When P substituting for Si (site 10 of 11) in Sn3Si11C2 (P3m1) (2.27% P) is calculated with vdW-DF3-opt1 (remark: doubtful: the cells may differ in a second way, such as a distortion that only some of them made, so their differences needn't come from the stated change), the density of states within about 0.4 eV of the Fermi level is 0.157 states/eV per atom.
We ran r2SCAN meta-GGA on C substituting for P (site 1 of 2) in La4SbP2Se (P2/m) (1 in 8) and found that its density of states within about 0.4 eV of the Fermi level is 0.275 states/eV per atom.
We ran WC on A15 V3Ge (Pm-3n) and found that its density of states within about 0.4 eV of the Fermi level is 1.295 states/eV per atom.
We ran HSE06 hybrid DFT on the (001) surface of InGa2AlS6 (C2/c) (6.2 Å film) and found that its mean distance to the nearest neighbour is 2.271 Å, its distance between the film's outermost nuclei is 5.801 Å and its shortest distance between two atoms is 2.225 Å.